Computed values

| Crystal | Case | Functional | Remark | Partial charge of the attacked niobium from Bader analysis [e] | net Bader charge on the departing O [e] | Atoms-in-molecules (AIM) net charge of the molecule's nitrogen [e] | net atomic charge of the transferred H from Bader analysis [e] |
|---|---|---|---|---|---|---|---|
| glassy Nb₂O₅ | reaction Nb-O + NH3 → Nb-NH2 + H-O of one molecule with one Nb-O bond, initial state with the molecule next to one typical site: 2.01 Å bond, target Nb with 5 O neighbors, leaving O with 3 Nb neighbors, angles to the bond 105° and 124° | r2SCAN+rVV10 | a learned potential made the glass; other bonds change too | 2.75 | -1.20 | -1.26 | 0.45 |